Calculated properties

PBEsol on HSE06 geometries predicts that a F–vacancy defect pair (F_C–Vac_Si) in 4H-SiC (P6_3mc) (4H polytype, charge -2, spin 1/2, on the hexagonal site of Si and the quasi-cubic site of C, about C1 symmetry, nucleus: Si with 4 C at 1.83 to 1.92 Å, 1.83 Å from the atom with the most spin) (remark: the isotropic part lacks core polarization) has an isotropic hyperfine constant a(²⁹Si) of 20.7 MHz and an axial component b of the ²⁹Si hyperfine tensor (A∥ = a + 2b) of 0.49 MHz.
r2SCAN on HSE06 geometries gives an interstitial Ir atom in Si-I (charge 0, spin 1/2, about Cs symmetry, nucleus: Si with 4 Si at 2.35 to 2.36 Å, 8.12 Å from the atom with the most spin, mean of 2 alike) (remark: the isotropic part lacks core polarization) an isotropic hyperfine constant a(²⁹Si) of -14.1 MHz and an axial component b of the ²⁹Si hyperfine tensor (A∥ = a + 2b) of -1.58 MHz.
r2SCAN on HSE06 geometries gives an O vacancy defect in sinoite (Si2N2O) (charge -1, spin 1/2, about C1 symmetry, nucleus: Si with 1 O at 1.63 Å and 3 N at 1.72 to 1.74 Å, 4.85 Å from the atom with the most spin) (remark: the isotropic part lacks core polarization) an isotropic hyperfine constant a(²⁹Si) of -53.0 MHz and an axial component b of the ²⁹Si hyperfine tensor (A∥ = a + 2b) of -1.99 MHz.
DD-PBE0 on HSE06 geometries predicts that interstitial Pt in beta-Si3N4 (P63/m) (charge -1, spin 1/2, about C3h symmetry, nucleus: Si with 4 N at 1.73 to 1.74 Å, 6.06 Å from the atom with the most spin, mean of 6 alike) (remark: this charge is never the stable one; the isotropic part lacks core polarization) has an isotropic hyperfine constant a(²⁹Si) of -1.34 MHz and an axial component b of the ²⁹Si hyperfine tensor (A∥ = a + 2b) of -0.05 MHz.